DFT results

A (111) slab of cubic Nb$_3$W (space group Fm$\bar{3}$m, no. 225) was studied in r2SCAN meta-GGA, where its surface energy γ equals 2.75 J/m2. Within r2SCAN+rVV10, a (010) slab of monoclinic CuGe$_2$P$_3$ (space group Cc, no. 9) is found to have a surface energy γ of 1.05 J/m2. Within r2SCAN meta-GGA, a (100) slab of orthorhombic MnCoB (space group Fmmm, no. 69) is found to have a surface energy γ of 2.55 J/m2. A (31$\bar{1}$) slab of monoclinic GaGeO$_3$ (space group C2/c, no. 15) was studied in r2SCAN meta-GGA, where its surface energy γ equals 0.25 J/m2. A (100) slab of orthorhombic Sc$_5$Sn (space group Cmcm, no. 63) was studied in r2SCAN meta-GGA, where its surface energy γ equals 1.24 J/m2. A (11$\bar{2}$0) slab of trigonal MgPt$_2$Ga$_2$ (space group P$\bar{3}$m1, no. 164) was studied in r2SCAN meta-GGA, where its surface energy γ equals 1.10 J/m2. A (201) slab of tetragonal SrB$_4$ (space group P4/mbm, no. 127) was studied in r2SCAN+rVV10, where its surface energy γ equals 1.85 J/m2. A (31$\bar{2}$) slab of monoclinic Cu$_{10}$Hg$_3$Cd$_2$Sn$_5$S$_{20}$ (space group C2, no. 5) was studied in r2SCAN meta-GGA, where its surface energy γ equals 0.47 J/m2. Within r2SCAN meta-GGA, a (10$\bar{1}$) slab of monoclinic Ca$_3$Mg$_9$Al$_8$Si$_{12}$O$_{48}$ (space group C2, no. 5) is found to have a surface energy γ of 1.69 J/m2. Within r2SCAN meta-GGA, a (210) slab of cubic Ba$_2$LuSbO$_6$ (space group Fm$\bar{3}$m, no. 225) is found to have a surface energy γ of 1.41 J/m2. A (001) slab of stannite-type Cu$_2$MgSnS$_4$ was studied in r2SCAN+rVV10, where its surface energy γ equals 0.50 J/m2. Within r2SCAN meta-GGA, the (411) surface of YAg8 (space group I4/mmm) is found to have a surface energy γ of 0.95 J/m2. Within r2SCAN+rVV10, a (310) slab of cubic BaCeO$_3$ (remark: perhaps lowered by a distortion) is found to have a surface energy γ of 1.01 J/m2. The (011) surface of Sr8Pd23TaO32 (space group Imm2) was studied in r2SCAN meta-GGA, where its surface energy γ equals 1.43 J/m2. A (111) slab of cubic Laves phase HfFe$_2$ was studied in r2SCAN meta-GGA, where its surface energy γ equals 2.63 J/m2. A (10$\bar{1}$7) slab of rhombohedral Dy$_2$SeS (space group R$\bar{3}$m, no. 166) was studied in r2SCAN meta-GGA, where its surface energy γ equals 0.90 J/m2. Within r2SCAN+rVV10, a (2$\bar{2}$1) slab of triclinic In$_2$SeS$_5$ (space group P1, no. 1) is found to have a surface energy γ of 0.33 J/m2. A (112) slab of orthorhombic BaY$_2$ZnO$_5$ (space group Pnma, no. 62) was studied in r2SCAN meta-GGA, where its surface energy γ equals 1.17 J/m2. A (100) slab of monoclinic Na$_3$InBi$_2$ (space group P2$_1$/c, no. 14) was studied in r2SCAN+rVV10, where its surface energy γ equals 0.47 J/m2. Within r2SCAN meta-GGA, a (102) slab of monoclinic LiNdO$_2$ (space group P2$_1$/c, no. 14) is found to have a surface energy γ of 0.98 J/m2. A (113) slab of tetragonal AgAu$_5$Al (space group P4/mmm, no. 123) was studied in r2SCAN meta-GGA, where its surface energy γ equals 0.99 J/m2. A (2$\bar{2}$1) slab of triclinic ZnNi$_9$O$_{10}$ (space group P$\bar{1}$, no. 2) was studied in r2SCAN+U, where its surface energy γ equals 1.10 J/m2. Within r2SCAN+rVV10, a (201) slab of orthorhombic CO (space group Pnma, no. 62) is found to have a surface energy γ of 0.06 J/m2. The (201) surface of Li3Cu2O4 (space group C2/m) was studied in r2SCAN meta-GGA, where its surface energy γ equals 0.47 J/m2.